RPBE//r2SCAN+rVV10 predicts that the reaction O-SiHCl2* + O → O-SiCl2* + OH (hydrogen abstraction by a radical; following O-H* + SiHCl3 → O-SiHCl2* + HCl; the grafted Si is bonded to one O of the surface) on SiO2(101) (α-cristobalite, 4.9 single silanols/nm²) (slab area 1.63 nm² per cell) (remark: not checked against measurements; other bonds change too) has an overall reaction energy ΔE (isolated reactants → isolated products) of -0.33 eV.